Simulation summary

Compound; Space group; Functional; Computed Eg (direct) [eV]
Al5P2As2Sb; R3m; evGW@r²SCAN; 1.965